Compound; Symmetry; Case; Theory; Remark; Mean carrier speed at the Fermi energy [10⁵ m/s]
ZrGa2; P6/mmm; +1.5% shear strain between [0001] and [11-20]; DFT (LDA); doubtful; 4.786
PdCd; Pm-3m; fixed PdIn cell; DFT-PBEsol; doubtful; 7.745
GeTe2 (germanium ditelluride); P-3m1; -; r²SCAN+rVV10; doubtful; 10.17
NiAs-type scandium monotelluride; -; -; DFT-HSE06; doubtful; 4.533